tetragonal NiZnCe2N (P4/mmm, #123)
functional: MACE-MPA-0 (machine-learned potential)
remark: without LO-TO splitting
highest zone-center phonon: 473 cm-1

hexagonal In4SiC4 (P6_3mc, #186)
functional: PBEsol
remark: without LO-TO splitting
highest zone-center phonon: 747 cm-1

trigonal TiNb2VN4 (P3m1, #156)
functional: MACE-MPA-0 (machine-learned potential)
remark: without LO-TO splitting
highest zone-center phonon: 557 cm-1

Cu3AuS2 (R32)
functional: MACE-MPA-0 (machine-learned potential)
remark: without LO-TO splitting
highest zone-center phonon: 426 cm-1